Calculated properties

| Crystal | Symmetry | Method | E_form [eV/atom] |
|---|---|---|---|
| Cu5 Ge5 Sc3 Y2 | R3m, no. 160 | DFT-r2SCAN | -0.70 |